DFT (PBEsol) run on PbGeO4 (P-421m) (remark: without LO-TO splitting) finished: highest optical phonon frequency at Γ = 720 cm-1
rVV10 run on Na2MoBr6 (R-3) (remark: without LO-TO splitting) finished: highest optical phonon frequency at Γ = 220 cm-1